β-Si3N4(0001) (6.0 NH2/nm², 6.0 NH/nm²), surface N atom (bonded to 2 H and Si, and to Al of the adsorbate; donating an H bond to N; 0.1 Å above the adsorbate-free surface's top heavy atom) beside intact adsorbed Al(NMe2)3, coverage 0.67 per nm² by PBEsol ΔSCF on r2SCAN+rVV10 geometries (remark: its lab check passed, but had no case like this) → N 1s core ionization energy (relative to the vacuum level of the surface with no adsorbate, calibrated using one experimental peak) 402.87 eV, N 1s chemical shift referenced to the substrate's own N 1s line 2.32 eV
bare TiN(100), N atom (in C9H24HfN3; bonded to 2 C and Hf) of the adsorbed product of the step Hf(NEtMe)4 → Hf(NEtMe)3* + NEtMe*, coverage 0.86 per nm² by r2SCAN ΔSCF on r2SCAN+rVV10 geometries (remark: its lab check passed, but had no case like this; the product may have lower forms; the hole is probably overscreened in this small cell) → N 1s core-electron binding energy (CEBE) from EF on a scale anchored to one measured line 399.11 eV, N 1s chemical shift referenced to the substrate's own N 1s line 1.89 eV, final-state relaxation term in BE(N 1s) − BE(substrate N 1s) 1.24 eV
bare Ru(0001), N atom (bonded to 2 C and Si, and to Ru of the surface) of intact adsorbed SiMe3(NEt2), coverage 0.99 per nm² by PBEsol ΔSCF on r2SCAN+rVV10 geometries (remark: its lab check passed, but had no case like this) → N 1s core-electron binding energy (CEBE) from EF on a scale anchored to one measured line 399.14 eV
hydroxylated α-quartz SiO2(0001) (9.7 geminal OH/nm²), N atom (in C11H25HfN3; bonded to H, 2 C and Hf; donating an H bond to O; N-C 1.47 to 1.48 Å, N-Hf 2.31 Å) of reacted HfCp(NMe2)3 (turned into C11H25HfN3 (with H2 from the slab, on O)), coverage 0.70 per nm² by HSE06 ΔSCF on r2SCAN+rVV10 geometries (remark: its lab check passed, but had no case like this; other products may be lower) → N 1s core ionization energy (relative to the vacuum level of the surface with no adsorbate, calibrated using one experimental peak) 405.45 eV
bare Si(100) in the p(2×2) buckled-dimer reconstruction, N atom (in C2H6N; bonded to 2 C, and to Si of the surface) of reacted Sn(NMe2)4 (split into C6H18N3Sn (on Si) and C2H6N (on Si)), coverage 0.85 per nm² by PBEsol ΔSCF on r2SCAN+rVV10 geometries (remark: its lab check passed, but had no case like this; other products may be lower) → N 1s core ionization energy (relative to the vacuum level of the surface with no adsorbate, calibrated using one experimental peak) 403.55 eV
aminated monoclinic HfO2(001), with 3.8 bridging NH2 and 3.8 bridging OH per nm², surface N atom (bonded to 2 H and 2 Hf; level with the surface's top heavy atom; one of 4 alike) by HSE06 ΔSCF on r2SCAN+rVV10 geometries (remark: its lab check passed, but had no case like this; the surface is metastable, as it has a lower form) → binding energy Eb of the nitrogen 1s level with respect to the vacuum level on a scale anchored to one measured peak 402.23 eV
clean α-Al2O3(0001) surface, N atom (in C4H12NSi; bonded to 2 C and Si, and to Al of the surface) of reacted SiMe2(NMe2)2 (split into C4H12NSi (on Al and O) and C2H6N (on Al)), coverage 0.73 per nm² by HSE06 ΔSCF on r2SCAN+rVV10 geometries (remark: its lab check passed, but had no case like this; other products may be lower) → N 1s core ionization energy (relative to the vacuum level of the surface with no adsorbate, calibrated using one experimental peak) 404.70 eV
clean AlN(10-10) surface, surface N atom (bonded to H and 3 Al; level with the adsorbate-free surface's top heavy atom) beside reacted iPrOH (split into C3H7O (on Al) and H (on N)), coverage 1.08 per nm² by r2SCAN ΔSCF on r2SCAN+rVV10 geometries (remark: its lab check passed, but had no case like this; other products may be lower) → N 1s core ionization energy (relative to the vacuum level of the surface with no adsorbate, calibrated using one experimental peak) 402.16 eV, N 1s chemical shift referenced to the substrate's own N 1s line 1.05 eV, N 1s XPS shift due to initial-state effects, measured from the substrate's own peak 0.31 eV, final-state relaxation term in BE(N 1s) − BE(substrate N 1s) 0.74 eV